{"formula": "monoclinic C8H4Cu3IN8", "sg": "C2/m, #12", "xc": "r2SCAN+rVV10", "mean Bader charge (Cu) [e]": 0.63, "mean Bader charge (C) [e]": 0.25, "mean Bader charge (N) [e]": -0.47, "mean Bader charge (H) [e]": 0.08, "mean Bader charge (I) [e]": -0.48}
{"formula": "Cs2In6Ge3Te14", "sg": "P-3m1", "xc": "r2SCAN+rVV10", "mean Bader charge (Cs) [e]": 0.84, "mean Bader charge (In) [e]": 0.79, "mean Bader charge (Ge) [e]": 0.39, "mean Bader charge (Te) [e]": -0.54}
{"formula": "monoclinic V2Ni6Ru", "sg": "C2/m, #12", "xc": "r2SCAN", "mean Bader charge (V) [e]": 1.15, "mean Bader charge (Ni) [e]": -0.29, "mean Bader charge (Ru) [e]": -0.55}
{"formula": "tetragonal ZrNbNi2Ge4", "sg": "P4mm, #99", "xc": "r2SCAN", "mean Bader charge (Zr) [e]": 1.54, "mean Bader charge (Nb) [e]": 1.12, "mean Bader charge (Ni) [e]": -0.24, "mean Bader charge (Ge) [e]": -0.55}
{"formula": "Sr2AgSn3", "sg": "Fmmm", "xc": "r2SCAN", "mean Bader charge (Sr) [e]": 1.42, "mean Bader charge (Ag) [e]": -0.62, "mean Bader charge (Sn) [e]": -0.74}
{"formula": "tetragonal ScNi2Ga2", "sg": "I4/mmm, #139", "xc": "r2SCAN", "mean Bader charge (Sc) [e]": 1.64, "mean Bader charge (Ni) [e]": -0.66, "mean Bader charge (Ga) [e]": -0.16}
{"formula": "monoclinic RhGaSn3", "sg": "C2/m, #12", "xc": "r2SCAN", "mean Bader charge (Rh) [e]": -1.01, "mean Bader charge (Ga) [e]": 0.31, "mean Bader charge (Sn) [e]": 0.23}
{"formula": "CaAg2Ga5", "sg": "Immm", "xc": "r2SCAN", "mean Bader charge (Ca) [e]": 1.42, "mean Bader charge (Ag) [e]": -0.53, "mean Bader charge (Ga) [e]": -0.07}
{"formula": "β-MgC2O4·2H2O", "sg": "Fddd, #70", "xc": "r2SCAN+rVV10", "mean Bader charge (Mg) [e]": 1.78, "mean Bader charge (H) [e]": 0.64, "mean Bader charge (C) [e]": 1.75, "mean Bader charge (O) [e]": -1.31}
{"formula": "monoclinic Tl3PaI2Cl6", "sg": "C2/m, #12", "xc": "r2SCAN+rVV10", "mean Bader charge (Tl) [e]": 0.70, "mean Bader charge (Pa) [e]": 2.65, "mean Bader charge (I) [e]": -0.60, "mean Bader charge (Cl) [e]": -0.60}
{"formula": "TiV2Si6", "sg": "C222", "xc": "r2SCAN", "mean Bader charge (Ti) [e]": 1.24, "mean Bader charge (V) [e]": 0.90, "mean Bader charge (Si) [e]": -0.51}
{"formula": "BiFeCr2O8", "sg": "C2/m", "xc": "r2SCAN+U", "mean Bader charge (Bi) [e]": 2.66, "mean Bader charge (Fe) [e]": 1.96, "mean Bader charge (Cr) [e]": 2.10, "mean Bader charge (O) [e]": -1.10}